GaAs (F-43m), Cu on Ga's site at the As core of the perfect 60° dislocation, Burgers vector 1/2⟨110⟩, line along ⟨110⟩, glide plane (111), core structure: glide set, with a 5/7 ring and a single period, one defect per 16.0 Å of line; r2SCAN (remark: this method missed its lab check in Si); segregation energy to the dislocation with E_F at VBM + 0.16 eV, sign chosen so that positive means attraction: 1.10 eV; segregation energy to the dislocation with E_F at VBM + 0.72 eV, sign chosen so that positive means attraction: 0.37 eV
SiC (F-43m), Ga on Si's site at the Si core of the Lomer edge dislocation, Burgers vector 1/2⟨110⟩, line along ⟨110⟩, glide plane (001), core structure: 5/7 ring, one defect per 12.3 Å of line; r2SCAN (remark: this method missed its lab check in Si; the crystal between the cell's cores is strongly sheared); segregation energy to the dislocation with E_F at VBM + 0.34 eV, sign chosen so that positive means attraction: 0.75 eV; segregation energy to the dislocation with E_F at VBM + 1.66 eV, sign chosen so that positive means attraction: 0.74 eV
InP (F-43m), Mn on In's site at the In core of the perfect 60° dislocation, Burgers vector 1/2⟨110⟩, line along ⟨110⟩, glide plane (111), core structure: glide set, with a 5/7 ring and a single period, one defect per 16.7 Å of line; r2SCAN (remark: this method missed its lab check in Si); defect–dislocation binding energy for q = 0, positive for attraction: 0.55 eV